DFT results

compound & space group & method & mean net atomic charge of Sr from Bader analysis [e] & mean net atomic charge of Ca from Bader analysis [e] & mean net atomic charge of Se from Bader analysis [e] \\
\hline
Ca4Se5Sr & C2/m, monoclinic & r2SCAN+rVV10 & 1.48 & 1.50 & -1.50 \\